With PBE, we obtain for orthorhombic CaNiBi [Pnma, orthorhombic] an enthalpy of formation of -0.46 eV/atom. Calculations on monoclinic TiPtS₂Se₂ [P2/m, monoclinic] with r²SCAN (remark: doubtful: it includes the strain energy of another functional's geometry) yield an enthalpy of formation of -0.84 eV/atom. Calculations on orthorhombic ScVH₂ [Pmmm, orthorhombic] with r²SCAN (remark: doubtful: it includes the strain energy of another functional's geometry) yield an enthalpy of formation of -0.26 eV/atom. Calculations on TiTaSiGe [Pmmm] with LDA (remark: doubtful: it includes the strain energy of another functional's geometry) yield an enthalpy of formation of -0.38 eV/atom. Calculations on RuPdNiSi6 [P3m1] with PET-OMat-S (machine-learned potential) yield an enthalpy of formation of -0.30 eV/atom. With PBEsol, we obtain for cubic In₃La [Pm3̄m, cubic] an enthalpy of formation of -0.52 eV/atom. As measured, it has a formation enthalpy of -209 kJ/mol, or -0.542 eV/atom (AuCu3 type, 298 K, calorimetry). Calculations on hexagonal WSSe [P6̄m2, hexagonal] with SevenNet-l3i5 (machine-learned potential) (remark: doubtful: it includes the strain energy of another functional's geometry) yield an enthalpy of formation of -0.67 eV/atom. Calculations on hexagonal CaHgPbSe₃ [P6̄, hexagonal] with PBE yield an enthalpy of formation of -0.50 eV/atom.